Computed values

- ordered Ba0.5Sr0.5O2(1 0 0) slab (C2/m): r²SCAN+rVV10 ionisation potential from a semi-local functional 4.85 eV, EA (semi-local DFT) 1.96 eV
- TiTa3C4(1 0 0) slab (Pm-3m): r2SCAN (remark: on the TiTaC2 side of (100), O next to Ta, H to C) energy of dissociatively adsorbed H2O with adjacent fragments, using the r²SCAN functional -0.83 eV